SbO₂(OH) (P-1) | r²SCAN+D4 | enthalpy of formation -1.3 eV atom⁻¹
Cu16In8Al7SbS32 (P-4) | r²SCANh | enthalpy of formation -0.8 eV atom⁻¹
BiHf7Zr8O32 (Cmm2), no spin | r2SCAN meta-GGA | enthalpy of formation -3.6 eV atom⁻¹
potassium tungsten nitride (KW₁₉N₃₀) (Amm2) | r2SCAN meta-GGA | enthalpy of formation -0.5 eV atom⁻¹
silver sulfide (AgS) (Pbca) | r²SCAN+rVV10 | enthalpy of formation 0.0 eV atom⁻¹
YCrTeO6 (P-31c) | r2SCAN meta-GGA | enthalpy of formation -2.4 eV atom⁻¹
Al₂SbAs (Pmn2₁) | r²SCAN+rVV10 | enthalpy of formation -0.4 eV atom⁻¹
strontium lanthanum oxide (Sr₂La₂O₅) (R-3m) | r²SCAN+rVV10 | enthalpy of formation -3.3 eV atom⁻¹
strontium oxide (SrO₂) (I4/mmm) | r2SCAN meta-GGA | enthalpy of formation -2.1 eV atom⁻¹ [measured: formation enthalpy = -156.4 kcal/mol (single crystal, 298 K)]
actinium oxide (AcO) (P-3m1) | r²SCAN+rVV10 | enthalpy of formation -3.0 eV atom⁻¹
lutetium yttrium silver oxide (Lu₆Y₅AgO₁₈) (P-1) | r2SCAN meta-GGA | enthalpy of formation -3.4 eV atom⁻¹
KCu₂GeSe₄ (I-42m) | r²SCAN+rVV10 | enthalpy of formation -0.5 eV atom⁻¹